DFT results

formula  symmetry  method  volume per atom [Å^3/atom]
tetragonal Ir3Ru  I4/mmm  PET-MAD-S 1.6 (machine-learned potential)  14.1
tetragonal CuAsN2  I-42d  PBEsol  11.1